Calculated properties

r²SCAN predicts that orthorhombic BeAlAsTe (Pmm2) has a shear elastic modulus of 42 GPa and a tensile modulus of 103 GPa.
r²SCAN predicts that tetragonal SrCu$_4$Sn$_2$ (I4/mcm) has a density ρ of 7.43 g/cm³, an E$_{compound}$ − E$_{competing}$ phases of 34 meV per atom, a cohesive energy of the solid of 3.65 eV/atom and a total density of states (TDOS) at E$_F$ of 0.29 per eV per atom.
r²SCAN predicts that Mn2NTe (P4/nmm) has a resistivity scaling figure of merit ρ$_0$ × λ of 32.0 10⁻¹⁶ Ω m², a ρλ along the best axis of 21.5 10⁻¹⁶ Ω m² and a net transport spin polarization along the majority-spin direction of -5 %.
r2SCAN+rVV10 gives monoclinic InSbS (C2/m) an average volume per atom of 29 Å3/atom.
r2SCANh predicts that KTiOF3 (Ama2) has an average volume per atom of 15 Å3/atom.
r2SCAN+rVV10 predicts that trigonal Fe$_2$RuS$_6$ (P-3) has a heat of formation of -0.6 eV/atom.
HSEsol gives monoclinic CdInAlSiP$_4$ (Pc) a heat of formation of -0.4 eV/atom.
the Bethe-Salpeter equation (on r2SCAN's bands) predicts that triclinic NH$_4$Na$_2$Tl$_3$Be$_2$InAlF$_{14}$ (P1) has a BSE binding energy of the lowest singlet exciton of 1.138 eV, a ΔE$_{ST}$ of 1388.6 meV, an oscillator strength f of the lowest-energy bright exciton, maximized over light polarization of 4.7 per nm³, a total oscillator strength density of the lowest-lying bright exciton of 1.58 per nm³, an offset above S$_1$ of the lowest singlet exciton that is not optically dark of 0.000 meV and an E(first bright exciton) − E(S$_1$) of 0.000 meV.
r²SCAN predicts that the (110) surface plane of orthorhombic LiFePtO$_4$ (Imma) has a surface energy of 1.3 J/m^2.
r2SCAN's bands fitted to HSE06's (with spin-orbit coupling) predicts that orthorhombic TlCuHfS$_3$ (Cmcm) (temperature: 900, bands: hse06, carriers: electrons, doping: 19) has a HSE06+SOC band gap of the bands used of 1.74 eV.
r²SCAN predicts that TmCrS3 (P6322) has an average volume per atom of 21 Å3/atom.
r²SCAN gives the (110) surface of CuAu2NbTeSe3 (Cm) (remark: may be polar) a surface energy of 0.4 J/m^2.
r2SCAN+rVV10 gives triclinic KNaSb$_2$Se$_4$ (P1) a static ε$_r$ of 10.
r2SCAN+U predicts that monoclinic K$_7$Ba$_5$Cu$_7$O$_{12}$ (C2/m) has a heat of formation of -1.7 eV/atom.
r2SCAN+rVV10 gives tetragonal Ga$_8$Sn$_3$Te$_{17}$ (P4) a computed Kane parameter E$_p$ for the transition across the lowest direct bandgap of 2.47 eV.
phonons alone in r2SCAN, at 300 K predicts that ScTi2Ru3 (P-3m1) has a conduction-electron mean free path at 300 K calculated with r2SCAN plus any correction for spin-orbit interaction of 34.4 nm and an intrinsic (phonon-limited) resistivity ρ at 300 K of 4.21 μΩ-cm.